LAK ΔSCF on r2SCAN geometries predicts that a random atom in amorphous 10:1:1 indium-gallium-zinc oxide (free of defects) (remark: not checked against measurements; a learned potential made the glass) has a core-level O 1s binding-energy shift (relative to its element's mean in the defect-free film, mean over the 5 sites where it's bonded to 3 In and 1 Ga) of 0.15 eV, a core-level O 1s binding-energy shift (relative to its element's mean in the defect-free film, mean over the 4 sites where it's bonded to 3 In and 1 Zn) of 0.27 eV, a core-level O 1s binding-energy shift (relative to its element's mean in the defect-free film, mean over the 8 sites where it's bonded to 4 In) of -0.01 eV, a core-level Zn 2p binding-energy shift (relative to its element's mean in the defect-free film, mean over 8 sites) of 0.01 eV, a core-level Zn 2p binding-energy shift (relative to its element's mean in the defect-free film, lowest of 8 sites) of -0.25 eV and a core-level Zn 2p binding-energy shift (relative to its element's mean in the defect-free film, highest of 8 sites) of 0.44 eV. HSE06 ΔSCF on r2SCAN geometries predicts that an O atom (neighbours Ga at 1.82 Å (which has 4 O), Zn at 1.97 Å (4 O), Zn at 2.03 Å (4 O); H at 2.29 Å; 2.29 Å from the defect) at an O vacancy holding one H (charge -1; as H on metal; the missing O was bonded to 3 In; nearest metals In at 1.6 Å, In at 1.9 Å, In at 2.1 Å, Zn at 3.0 Å and Zn at 3.3 Å) in low-density a-InGaZnO4 (ρ = 4.75 g/cm³) (remark: not checked against measurements; a learned potential made the glass; it may ionize in a larger cell; metals trap two of the electrons, and in HSE06 such forms are almost never as stable as charge +1; without the cell's charged background, about 0.2 eV higher per unit of positive charge) has a core-level O 1s binding-energy shift (relative to its element's mean in the defect-free film) of -0.69 eV. HSE06 ΔSCF on r2SCAN geometries predicts that an O atom (neighbours Ga at 1.83 Å (which has 4 O), Ga at 1.92 Å (5 O), Ga at 1.99 Å (3 O); 3.23 Å from the defect) at an O vacancy (charge 0; the missing O was bonded to 3 Ga; nearest metals Ga at 1.6 Å, Ga at 1.6 Å, Ga at 3.0 Å, Ga at 3.1 Å and Ga at 3.8 Å) in Ga2O3 (amorphous) (remark: not checked against measurements; a learned potential made the glass) has a core-level O 1s binding-energy shift (relative to its element's mean in the defect-free film) of 0.32 eV. r2SCAN ΔSCF predicts that a H interstitial defect neighboring an O interstitial (H_{i}–O_{i}) in m-HfO2 (charge +1, on the O site with 3 Hf at 2.04 to 2.14 Å, atom: O with 1 H at 0.98 Å, 3 Hf at 2.19 to 2.30 Å and 2 O at 2.51 to 2.53 Å, 1.0 Å from the defect) (remark: such values missed their lab check) has a core-level O 1s binding-energy shift (relative to the same site in the perfect crystal) of 2.34 eV, a core-level O 1s binding-energy shift (relative to the mean over O's sites in the perfect crystal) of 2.10 eV, an initial-state part of the O 1s shift (relative to the same site in the perfect crystal) of 1.69 eV and a final-state (screening) part of the O 1s shift (relative to the same site in the perfect crystal) of 0.65 eV. r2SCAN ΔSCF predicts that a substitutional As impurity at the Si site neighboring a substitutional Hf impurity at the Si site (AsSi–HfSi) in α-quartz SiO2 (charge +1, atom: O with 1 As at 1.67 Å and 1 Hf at 1.99 Å, 1.7 Å from the defect) (remark: such values missed their lab check) has a core-level O 1s binding-energy shift (relative to the perfect crystal) of 1.28 eV, an initial-state part of the O 1s shift (relative to the perfect crystal) of 2.13 eV and a final-state (screening) part of the O 1s shift (relative to the perfect crystal) of -0.85 eV. HSE06 ΔSCF on r2SCAN geometries gives an O atom (neighbours Zn at 2.01 Å (which has 4 O), In at 2.12 Å (3 O), In at 2.16 Å (5 O), In at 2.34 Å (6 O); 2.65 Å from the defect) at an O vacancy holding two H (charge 0; as two H on metals; the missing O was bonded to 3 In and 1 Ga; nearest metals Ga at 1.9 Å, In at 2.3 Å, In at 2.3 Å, In at 2.4 Å and In at 3.5 Å) in amorphous 5:1:3 indium-gallium-zinc oxide (remark: not checked against measurements; a learned potential made the glass) a core-level O 1s binding-energy shift (relative to its element's mean in the defect-free film) of 0.42 eV. PBEsol ΔSCF on r2SCAN+rVV10 geometries gives an O atom (bonded to C, and to Ti of the surface) of intact adsorbed butanal on pristine TiN (100) facet (surface coverage 0.86 nm⁻²) (remark: not checked against measurements) a core-level O 1s binding-energy shift (relative to O bonded to C in gaseous butanal, after adding the adsorbate-free surface's work function) of -4.76 eV. r2SCAN ΔSCF predicts that an O atom (neighbours Ga at 1.87 Å (which has 5 O), Ga at 1.90 Å (4 O), Zn at 1.98 Å (4 O); 3.96 Å from the defect) at an O vacancy (charge +2; the missing O was bonded to 1 In, 1 Ga and 1 Zn; nearest metals In at 2.2 Å, Ga at 2.5 Å, Zn at 2.7 Å, Zn at 3.0 Å and Ga at 3.8 Å) in amorphous 1:3:2 indium-gallium-zinc oxide (remark: not checked against measurements; a learned potential made the glass; includes a lasting rearrangement of the glass; without the cell's charged background, about 0.2 eV higher per unit of positive charge) has a core-level O 1s binding-energy shift (relative to its element's mean in the defect-free film) of 0.25 eV. HSE06 ΔSCF gives an O atom (bonded to 3 Al at 1.81 to 1.85 Å; 2.6 Å from the defect's centre; 5.0 Å into the amorphous Al2O3 from the interface at the Ga face (0001) of GaN) at an O vacancy (charge +2; 3.6 Å into the amorphous Al2O3 from the interface at the Ga face (0001) of GaN) in a stack of Al2O3 layer on the (0001) surface of GaN (remark: atoms' shifts narrowly missed their lab check; one small model of the interface; the glass has partly ordered; includes a wider rearrangement of the stack) a core-level O 1s binding-energy shift (relative to the mean line inside the amorphous Al2O3 without the defect) of 0.97 eV. r2SCAN ΔSCF on HSE06 geometries gives an O atom (bonded to 3 Al at 1.76 to 1.95 Å; 2.6 Å from the defect's centre; 5.6 Å into the amorphous Al2O3 from the interface) at an O vacancy (charge 0; 4.5 Å into the amorphous Al2O3 from the interface) in a stack of Al2O3 on cation-terminated In0.5Ga0.5As(001) (remark: atoms' shifts narrowly missed their lab check; one small model of the interface; the alloy is an ordered stand-in) a core-level O 1s binding-energy shift (relative to the mean line inside the amorphous Al2O3 without the defect) of -0.93 eV. HSE06 ΔSCF gives an O atom (bonded to 2 Al at 1.79 to 1.83 Å and 1 Zn at 2.11 Å; 4.1 Å from the defect's centre; 0.6 Å into the amorphous Al2O3 from the interface) at an O vacancy with 2 N in place of 2 O beside it (charge +2; 1.2 Å into the amorphous Al2O3 from the interface) in a stack of a-Al2O3 on a-InGaZn4O7 (remark: atoms' shifts narrowly missed their lab check; one small model of the interface; includes a wider rearrangement of the stack; includes this model's interface dipole) a core-level O 1s binding-energy shift (relative to the mean line inside the amorphous InGaZn4O7 without the defect) of 1.07 eV. r2SCAN ΔSCF on r2SCAN+rVV10 geometries gives an O atom (in ClMoO2; bonded to Mo, and to Ti of the surface) of the adsorbed product of the step MoO2Cl2 → MoO2Cl* + Cl* on clean rutile TiO2(110) (surface coverage 0.87 nm⁻²) (remark: not checked against measurements; the product may have lower forms) a core-level O 1s binding-energy shift (relative to O bonded to Mo in gaseous MoO2Cl2) of -2.13 eV, an initial-state part of the O 1s shift (relative to O bonded to Mo in gaseous MoO2Cl2) of -0.20 eV and a final-state (screening) part of the O 1s shift (relative to O bonded to Mo in gaseous MoO2Cl2) of -1.93 eV.